DFT results

With HSE, we obtain for Al_Si in the vicinity of the SiO2/Si3N4 heterointerface (z = 1.1 Å into a-SiO2 (z = 0 at interface 2), bonding neighbors: 1 N, 3 O) (remark: one site in one model; this method missed its lab check) an isotropic N-14 hyperfine coupling of the atom with the most spin (charge state 0) of 22.8 MHz.
Calculations on an In atom (neighbours O at 2.06, 2.09, 2.21, 2.36 and 2.41 Å; H at 1.86 Å; nearest metal Zn at 3.11 Å; 1.86 Å from the defect) at interstitial H (charge -1; as H on metal; nearest metals In at 1.9 Å, In at 2.5 Å, In at 2.5 Å, Zn at 2.5 Å and Ga at 2.7 Å) in amorphous indium gallium zinc oxide with an atomic ratio of In:Ga:Zn = 2:1:3 with HSE06 ΔSCF on r2SCAN geometries (remark: not checked against measurements; a learned potential made the glass; usually not the lowest form at this charge; without the cell's charged background, about 0.2 eV higher per unit of positive charge) yield a core-level In 3d binding-energy shift (relative to its element's mean in the defect-free film) of -0.28 eV.
Calculations on substitutional Pd on the Zn site in wurtzite OZn (+1 charge state with 3 unpaired e⁻) with PBEsol (partly with r2SCAN force constants) + T-matrix (remark: not checked against measurements; the defect's scattering is probably a little low; a charged defect's resonance can depend on the cell's size; leaves out scattering by the defect's spin or reorientation) yield a lowest resonant phonon-scattering frequency (sharp or broad, from the scattering phase shifts) of 1.9 THz.
Calculations on substitutional N on the O site neighboring substitutional W on the Hf site in HfO4Zr (space group Pc, No. 7) (polar orthorhombic phase, Hf and Zr in alternate (001) planes, charge -1, spin 1, on the O site with 2 Hf and 2 Zr at a mean 2.19 Å, about C1 symmetry, nucleus: Hf with 7 O at 2.05 to 2.27 Å, 3.53 Å from the atom with the most spin) with r2SCAN on HSE06 geometries (remark: hardly checked against measurements for such a metal; the isotropic part lacks core polarization) yield an isotropic ¹⁷⁷Hf hyperfine coupling a of 4.40 MHz and an axial ¹⁷⁷Hf hyperfine coupling b (A∥ = a + 2b) of 0.28 MHz.
With r2SCAN+rVV10, we obtain for a rearranged form of bare β-Si3N4(0001), after adsorbing 9.3 H per nm² (1.50 nm² cell) (remark: a rebuilt layer, which a real surface needn't reach) a mean Bader charge (added H bonded to 1 N) of 0.39 e and a mean H-N bond length (added H bonded to 1 N) of 1.012 Å.
Calculations on outward diffusion of F at the Si-terminated PtSi(011) surface (axes b < a < c, 1.3 F atoms/nm², from its most stable site 2.37 to 4.73 Å deep to that up to 2.37 Å deep) with r2SCAN+rVV10 on rescaled rev-vdW-DF2 geometries (remark: not checked against measurements) yield an overall barrier (without zero-point energy) of 1.29 eV.
With r²SCAN, we obtain for an O atom (bonded to 2 Ga and 1 Zn; 3.16 Å from the defect) at an O vacancy (charge +2; the missing O was bonded to 2 Ga and 1 Zn; nearest metals Zn at 2.5 Å, Ga at 2.9 Å, Ga at 2.9 Å, Zn at 2.9 Å and Ga at 3.1 Å) in amorphous GaZnO_x (Ga/Zn = 1/1) (remark: such values missed their lab check; a learned potential made the glass; includes a lasting rearrangement of the glass) a quadrupole coupling C_Q of ¹⁷O of 5.35 MHz and a field-gradient asymmetry η of 0.60.
With r2SCAN+rVV10, we obtain for the reaction O-BCl2* + H2O2 → O-BCl(OOH)* + HCl (co-reactant's ligand exchange; following O-H* + BCl3 → O-BCl2* + HCl; the grafted B is bonded to one O of the surface) on α-cristobalite SiO2(101) slab with 4.9 single Si–OH groups per square nanometer of surface (slab area 1.63 nm² per cell) (remark: charges from the smooth valence density) a Bader charge of the reacting B atom at the transition state of 2.24 e and a Bader charge of the reacting Cl atom at the transition state of -0.62 e.
Calculations on the ligand transfer F* + Sn(acac)2 → acac* + SnF(acac), which hands acac to a top Al atom (originally bonded to 2 O and 2 F) on fluorinated α-Al2O3(0001) with 10.2 F/nm² (1.37 nm^2 surface supercell) with HSE06-D3(BJ)//r2SCAN+rVV10 (remark: r2SCAN+rVV10 missed its lab check on barriers; a lower path may exist; the saddle covers only part of the step; the saddle may be that of another motion; the starting site has a lower form) yield an activation barrier (from the adsorbed state) of 0.15 eV, a transition-state energy (relative to the separated reactants) of -0.43 eV and a reverse barrier (from the adsorbed products) of 2.02 eV.
Calculations on substitutional C on the As site neighboring a vacant Ga site in zinc blende AsGa (space group F-43m, No. 216) (spin magnetic moments of 2 and 1 μB in charge states -2 and -3, respectively) with r2SCAN + one-dimensional multiphonon theory with HSE06 coupling (remark: the pair isn't bound at some charges; other routes probably dominate; such values missed their lab check badly, and real capture can be far faster) yield a direct multiphonon capture cross-section at 300 K (electron capture at charge -2) of 3.1e-20 cm².
With rev-vdW-DF2, we obtain for an adlayer of Cp on Al/Cu-terminated η2-CuAl(001) (axes b < c < a) (1.23 nm² cell) a work function (0.8 per nm²) of 3.90 eV, a mean Bader charge per adsorbate (0.8 per nm²) of -0.71 e, a work function (1.6 per nm²) of 3.88 eV, a mean Bader charge per adsorbate (1.6 per nm²) of -0.74 e, a work function (2.4 per nm²) of 3.90 eV and a mean Bader charge per adsorbate (2.4 per nm²) of -0.74 e.
With RPBE-D3//r2SCAN+rVV10, we obtain for Zr(NMe2)4 adsorbed on GaN(0001), with NH2 on three in four of the top Ga atoms and NH3 on the rest (molecularly adsorbed at 0.95 per nm²) (remark: not checked against measurements; the slab has an unscreened polarization field) an adsorption energy (negative if bound) of -0.75 eV.
With rev-vdW-DF2 with HSE06 band edges, we obtain for substitutional Li on the Mg site in MgSe4Zn3 (space group P-43m, No. 215) (ordered alloy, chemical potentials referenced to the elemental phases) (remark: not checked against measurements) a formation energy with Fermi level in mid gap of 0.71 eV and a most stable charge with Fermi level in mid gap of -1 e.
Calculations on HF2⁻-mediated Si–N bond breaking in the Si(OH)3-NHSiH3 cluster model of silicon nitride in water (1 additional explicit water molecule(s), etchant 1 mol/L, associative pathway) with ωB97M-V/C-PCM//B3LYP-D4 (remark: this method missed its lab check; with so few waters the separated reactants lie too high, so the etchant seems too reactive) yield a Gibbs energy of the product complex relative to the separated reactants (25 °C) of -24.2 kJ/mol.
With r2SCAN + Landauer transport, we obtain for B solute at the bcc W Σ3 (110) twist boundary (interstitial solute, N/A = 1.17 nm⁻²) (remark: this method missed its lab check on pure metals' clean boundaries; the functionals differ widely on the added resistance; may not be converged) a specific resistance added to the clean boundary's of -0.13 fΩ m², a specific resistance of 1.38 fΩ m², a mean electron reflection probability of 52.6 % and a Landauer conductance per area of 0.3811 ×10¹⁵ S/m².
With PBE0-D3(BJ), we obtain for the gas-phase reaction TaCpCl4 → TaCpCl3 + Cl a reaction entropy at 298 K and 1 bar of 142 J/(mol K).